Calculated properties

AgGaOS in P21/c | MACE-MPA-0 (machine-learned potential) (remark: without LO-TO splitting) | highest optical phonon frequency at Γ: 674 cm^-1
Mg-In-Sn compound MgIn₆Sn₂ in No. 164 | LDA (remark: without LO-TO splitting) | highest optical phonon frequency at Γ: 144 cm^-1
Ti-Rh-Al compound TiRh₄Al₅ in No. 123 | GGA-PBEsol (remark: without LO-TO splitting) | highest optical phonon frequency at Γ: 409 cm^-1
Co-Ag compound Co₂Ag in No. 164 | GGA-PBEsol (remark: without LO-TO splitting) | highest optical phonon frequency at Γ: 302 cm^-1
Mn-Fe-Co compound MnFe₂Co in No. 187 | GGA-PBEsol (remark: without LO-TO splitting) | highest optical phonon frequency at Γ: 317 cm^-1
TiGeTe4 in Cmc21 | SevenNet-0+D3(BJ) (machine-learned potential) (remark: without LO-TO splitting) | highest optical phonon frequency at Γ: 190 cm^-1
potassium gold cadmium sulfide (KAuCdS₂) in No. 13 | GGA-PBEsol (remark: without LO-TO splitting) | highest optical phonon frequency at Γ: 341 cm^-1
Nb-Rh-Zn compound NbRh₂Zn in No. 139 | GGA-PBEsol (remark: without LO-TO splitting) | highest optical phonon frequency at Γ: 218 cm^-1
niobium gold aluminum carbide (Nb₄AuAlC₂) in No. 187 | GGA-PBEsol (remark: without LO-TO splitting) | highest optical phonon frequency at Γ: 657 cm^-1
aluminum monoxycarbide (Al₂CO) in No. 122 | GGA-PBEsol (remark: without LO-TO splitting) | highest optical phonon frequency at Γ: 805 cm^-1
Zr-Pt-Zn compound ZrPtZn₂ in No. 216 | GGA-PBEsol (remark: without LO-TO splitting) | highest optical phonon frequency at Γ: 210 cm^-1
lanthanum gold germanide (La₂AuGe) in No. 225 | GGA-PBEsol (remark: without LO-TO splitting) | highest optical phonon frequency at Γ: 125 cm^-1
Al₂In₃N₃P₂ in No. 8 | PET-MAD-S 1.6 (machine-learned potential) (remark: without LO-TO splitting) | highest optical phonon frequency at Γ: 678 cm^-1
strontium platinum copper arsenide (SrPtCuAs₂) in No. 129 | PET-MAD-S 1.6 (machine-learned potential) (remark: without LO-TO splitting) | highest optical phonon frequency at Γ: 202 cm^-1
copper antimonide (Cu₈Sb) in No. 139 | GGA-PBEsol (remark: without LO-TO splitting) | highest optical phonon frequency at Γ: 225 cm^-1
Zr3GaO in Cmcm | GGA-PBEsol (remark: without LO-TO splitting) | highest optical phonon frequency at Γ: 461 cm^-1